formula  space group  theory  remark  energy of mixing from PdAuAgSn2 and PdAuAgIn2 in the P3m1 structure [meV/atom]
rhombohedral Pd3Au3Ag3InSn5  R3  DFT-PBEsol  doubtful: the cell and its end members may not have kept one structure  -6.097